At the DFT (LDA) level, InPtRh2 (I4/mmm) shows a density of states within about 0.2 eV of the Fermi energy of 1.272 states/eV per atom and a mean carrier speed at the Fermi energy of 2.215 10⁵ m/s. According to DFT-PBEsol, Ag3AlB8 (P6/mmm) (remark: without LO-TO splitting) has a highest phonon wavenumber at q = 0 (without LO–TO splitting) of 810 cm^-1. According to AM05, BiLi2RbCl6 (R-3) has a cell volume per atom of 29.3 A^3/atom. According to DFT (r2SCAN), SnMg3Te4 (I-42m) has a cell volume per atom of 36.6 A^3/atom. According to DFT (LDA), Bi3Mg4K (P4/mmm) has a computed energy band gap of 0.30 eV. At the DFT (r2SCAN) level, Ti4AsSiN2 (P-6m2) shows a cell volume per atom of 12.6 A^3/atom. According to hybrid DFT (HSE06), GaFrTe2 (P63/mmc) has an E_form of -0.50 eV per atom. According to hybrid DFT (HSE06), MgBeGeTe4 (I-4) has a ρ of 4.822 g cm⁻³, an average nearest-neighbour interatomic distance of 2.529 Å, a unit-cell parameter a of 6.106 Å, a cell parameter along the c axis of 11.38 Å and a ⟨dNN⟩ (Mg site, 4-fold coordination) of 2.811 Å. At the DFT-PBEsol level, AlIn3P2Sb2 (P3m1) shows a single-crystal elastic constant C44 of 20.74 GPa, a ν_VRH of 0.298, a Vickers hardness predicted by an empirical model of 3.860 GPa, a polycrystalline longitudinal sound velocity of 4.243 km/s, a shear sound speed (polycrystalline) of 2.275 km/s and a ΘD (elastic) of 247.8 K. According to HSE06+D3(BJ), Zr2SSeTe2 (P3m1) (at 0.5 GPa) has a cell volume per atom of 25.0 A^3/atom. According to DFT-PBEsol, NiMoSi (Imma) (on the lattice of MoNiGa) has an electron-phonon coupling constant λ of 0.583 and a mean free path le of conduction electrons at room temperature of 2.885 nm. At the DFT (r2SCAN) level, CaCuSi3 (I4mm) shows an electrical resistivity at 300 K of 14.7 micro-ohm cm. At the N12 level, PdSrCl6 (R-3) shows an ε(0) of 8.1. At the r²SCAN-L level, PdV2C (R3m) shows a cell volume per atom of 11.9 A^3/atom. According to HSE06+BSE, MgB2SeS3 (Cm) has a n_BSE(589 nm) of 2.477. According to PET-MAD-S 1.6 (machine-learned potential), Pd4S (P-421c) has a cell volume per atom of 15.0 A^3/atom. According to rev-vdW-DF2, YInSe3 (R3m) has a mh* (harmonic average over directions) of 0.487 mₑ, an isotropic shear modulus μ (Hill approximation) of 17.58 GPa, a Young's modulus E in the Hill approximation of 45.08 GPa, a single-crystal elastic constant C11 of 74.38 GPa and a single-crystal elastic constant C12 of 26.09 GPa. According to rSCAN, CdZn2LaMg (I-4m2) (on the lattice of MgLaZn2In) has a density of states within about 0.2 eV of the Fermi energy of 0.793 states/eV per atom. According to DFT-PBEsol, ZnCu2Y2 (Immm) (on the lattice of Y2Pt2Zn) has a density of states within about 0.2 eV of the Fermi energy of 0.830 states/eV per atom, a polarization-averaged intraband plasma energy of 3.952 eV and an orientationally averaged ρλ figure of merit of 12.95 10⁻¹⁶ Ω m². According to hybrid DFT (HSE06), Cu3Ni2Zr (P6/mmm) has a density of states within about 0.2 eV of the Fermi energy of 0.388 states/eV per atom. According to PET-OMAD-S (machine-learned potential), wurtzite BeTe (P63mc) has a cell volume per atom of 22.1 A^3/atom. At the DFT (LDA) level, CaMgSe2 (R-3m) shows an E_form of -1.69 eV per atom. According to TASK, RaSrBr4 (R-3m) (+2% biaxial strain in the (0001) plane) has a computed min. direct gap of 7.032 eV. At the PBEsol+DMFT level, Al2Co2Ge (C2/m) shows a largest paramagnetic-state d-shell local moment at long times of 0.139 μ_B, a largest equal-time local magnetic moment of any d shell of 1.332 μ_B and a quasi-particle mass in units of the bare band mass of 1.303. At the DFT (r2SCAN) level, BiInSb2Te6 (Imm2) shows a lowest optical phonon frequency at Γ (imaginary shown as negative) of 23.17 cm^-1. At the DFT-PBEsol level, BiIn4Sb2Se (I-42m) (+1% biaxial strain in the (100) plane) shows a density of states within about 0.2 eV of the Fermi energy of 0.263 states/eV per atom, a strain energy per atom of 0.847 meV atom⁻¹ and a ⟨σ∥⟩ (tension positive) of 0.381 GPa. At the LAK level, Cu2BaSiS3Se (P1) (remark: doubtful: it includes the strain energy of another functional's geometry) shows an E_form of -1.07 eV per atom. At the SOGGA11 level, W2Sr2BaO9 (R3m) (remark: doubtful: it includes the strain energy of another functional's geometry) shows a formation energy referenced to the R-3m phases of Ba3W2O9 and Sr3W2O9 of -3.303 meV atom⁻¹. According to DFT-PBEsol, MoNbV2Si4 (Pmm2) (remark: without LO-TO splitting) has a highest phonon wavenumber at q = 0 (without LO–TO splitting) of 436 cm^-1. At the DFT-PBEsol level, NiBi2 (C2/m) (+0.8% uniaxial strain along [001]) shows a cell volume per atom of 23.1 A^3/atom. At the DD-r²SCANH level, NbTl2IO6 (R3m) shows a computed energy band gap of 4.42 eV. According to DFT (r2SCAN), Mg4Na2Cs2SbAs3 (I4mm) (-1.2% biaxial strain in the (001) plane) has a computed energy band gap of 1.31 eV.